Crystal; Space group; System; Theory; Remark; ⁹¹Zr isotropic hyperfine coupling constant [MHz]
ordered Hf0.5Zr0.5O2; Pc; Au atom occupying a Hf lattice site, polar orthorhombic phase, Hf and Zr in alternate (001) planes, charge 0, spin 1/2, about C1 symmetry, nucleus: Zr with 7 O at 2.02 to 2.26 Å, 2.13 Å from the atom with the most spin; r2SCAN on HSE06 geometries; "hardly checked against measurements for such a metal; the isotropic part is numerically unsure by about 3 MHz; the isotropic part lacks core polarization; in a test radical the isotropic part was over 25% off the all-electron value"; 6.46
baddeleyite (ZrO2); -; Sc-H pair (Sc_Zr–H_i), charge -1, spin 1/2, about C1 symmetry, nucleus: Zr with 7 O at 2.04 to 2.29 Å, 3.39 Å from the atom with the most spin; PBEsol on HSE06 geometries; "hardly checked against measurements for such a metal; this charge is never the stable one; much of the isotropic part may be the PAW potential's error; the isotropic part is numerically unsure by about 3 MHz; the orbital term is left out, and may be large; the isotropic part lacks core polarization"; 8.58